Calculated properties

- ruthenium (P63/mmc), unsupported (0001) film with a thickness of 0.64 nm, made, slab of 3 atomic layers, ordered O adlayer (7.9 atoms/nm²) on the top surface: RPBE on rescaled r²SCAN geometries (remark: not checked against measurements) adsorption energy per O atom (against ½ O2, negative if bound, without zero-point energy) -2.24 eV
- gas-phase dissociation GeCl3(NEtMe) → GeCl3 + NEtMe: r²SCAN-D4//ωB97X-D3(BJ) (remark: not checked against measurements) bond dissociation energy at 0 K 2.73 eV
- the gas-phase dissociative ionization e⁻ + SiH2(py) → SiH(py) + H⁺ + 2 e⁻, py: pyridine: ωB97M-V//ωB97X-D3(BJ) (remark: not checked against measurements) thermochemical threshold energy at 0 K 16.50 eV
- β-Si3N4 (P63/m), interstitial C, charge +4, Cs symmetry, local vibrational mode: the highest of 2, mainly a stretch of N-C: r2SCAN isotope shift of the harmonic wavenumber (¹³C in place of ¹²C at the defect's C) -37.3 cm-1, isotope shift of the harmonic wavenumber (¹⁵N in place of ¹⁴N at an N 1.33 Å from the defect's C) -11.9 cm-1
- aluminum cluster (n = 3) on a bare alpha-phase Al2O3(0001) substrate, most stable isomer lying flat on the surface: r²SCAN+rVV10 (remark: the flat form isn't level) shortest Al-Al distance within the cluster 2.47 Å, shortest distance to a surface O atom 1.85 Å, net Hirshfeld spin moment on the cluster 0.9 μB, adhesion energy against the free cluster frozen in this shape (positive if bound) 4.70 eV
- Sn(NMe2)4 adsorbed on bare monoclinic ZrO2(-111), molecular adsorption, coverage 0.75 nm⁻²: ωB97M-V//r²SCAN+rVV10 (remark: not checked against measurements) adsorption energy (negative if bound) -3.46 eV
- bare wz-ZnO(10-10), top Zn atom (originally bonded to 3 O) carrying 2 Me2amd (the surface has 2 H on its O atoms; Me2amd = N,N'-dimethylacetamidinate), cell area 1.34 nm²: r²SCAN+rVV10 (remark: a state may be metastable; crowded by its periodic images) Bader charge of the Zn atom 1.25 e, total Bader charge of the ligands -1.08 e, outward displacement of the Zn atom 1.68 Å, length of the Zn atom's shortest bond to the surface 2.01 Å, number of the Zn atom's remaining bonds to the surface 2
- gaseous TiClBr2, name: dibromochlorotitanium: ωB97M-V//ωB97X-D3(BJ) Ti 3d share of the extra electron's orbital in the relaxed anion 84 %, Br 4p share of the extra electron's orbital in the relaxed anion 10 %, share of the extra electron's orbital in the relaxed anion that lies outside the free atoms' occupied shells 6 %, root-mean-square radius of the extra electron's orbital in the relaxed anion 1.2 Å
- low-density a-InGaZnO4 (ρ = 5.24 g/cm³), O atom (bonded to 4 In at 2.10 to 2.36 Å), pristine, quenched model 2: LAK on r²SCAN geometries (remark: such values missed their lab check; a learned potential made the glass) quadrupole coupling C_Q of ¹⁷O 3.00 MHz
- isolated neutral Sr–Ir atom pair, Sr → Ir (at rest), vs. E_lab, classical scattering on the repulsive part of V(r), lowest state found: scalar-relativistic r²SCAN (remark: not checked against measurements) nuclear stopping cross section (at 146 eV) 306 eV Å², nuclear stopping cross section (at 437 eV) 614 eV Å², nuclear stopping cross section (at 1456 eV) 1200 eV Å², nuclear stopping cross section (at 4368 eV) 1980 eV Å²
- amorphous In-Ga-Zn oxide (In:Ga:Zn = 1:4:1), O atom (bonded to 3 Ga and 1 Zn at 1.94 to 2.31 Å), defect-free, quenched sample 1: HSE06 on r²SCAN geometries (remark: such values missed their lab check; a learned potential made the glass) quadrupole coupling C_Q of ¹⁷O 3.01 MHz
- surface reaction IrH(PF3)4_ads → Ir(PF3)4_ads + H_ads on single-crystal Ir(111): harmonic transition-state theory on r²SCAN+rVV10//rev-vdW-DF2 (remark: the same calculation in rev-vdW-DF2 missed its lab check on barriers; no saddle, as the path falls straight to the products; further bonds break past the saddle) log10 of the forward rate constant in s⁻¹ (200 °C) 13.0, log10 of the forward rate constant in s⁻¹ (300 °C) 12.9, log10 of the forward rate constant in s⁻¹ (400 °C) 12.7, log10 of the backward rate constant in s⁻¹ (300 °C, per site at unit coverages) -1.8, log10 of the reaction probability per collision from the gas (300 °C) 0.0
- α-cristobalite SiO2(101) with 2.4 OSiMe3 and 2.4 OH per nm², reaction O-H* + HfCl4 → O-HfCl3* + HCl (first ligand exchange), 1.63 nm² cell: HSE06-D3(BJ)//r²SCAN+rVV10 (remark: not checked against measurements) adsorption energy before reaction (negative if bound) -1.08 eV, reaction energy (from the separated reactants to the separated products) -0.29 eV, reaction energy (from the separated reactants to the adsorbed products, before desorption) -0.66 eV, desorption energy of the gaseous product 0.38 eV
- isolated neutral Ru–Ba atom pair, lowest state found, positive when the dipole vector (− to +) points toward Ba: scalar-relativistic r²SCAN dipole moment (0.35 Å apart) -4.64 D, dipole moment (0.4 Å apart) -4.90 D, dipole moment (0.45 Å apart) -4.37 D, dipole moment (0.5 Å apart) -3.10 D, dipole moment (0.6 Å apart) 0.82 D, dipole moment (0.7 Å apart) 0.36 D
- gas-phase insertion reaction of SiF2 with SiCl4 giving SiCl3SiClF2: ωB97M-V//ωB97X-D3(BJ) (remark: this method missed its lab check on activation energies) activation enthalpy at 298 K (from separated reactants, singlet path) 76.8 kJ/mol
- Ni(dmap)2 adsorbed on Ni-terminated δ-Ni2Si(100) (axes b < a < c), dmap: 1-dimethylamino-2-propoxide: rev-vdW-DF2 (remark: this method missed its lab check on binding energies) harmonic free energy of adsorption at 10 Pa (200 °C) -1.17 eV, harmonic free energy of adsorption at 10 Pa (300 °C) -0.87 eV, harmonic free energy of adsorption at 10 Pa (400 °C) -0.58 eV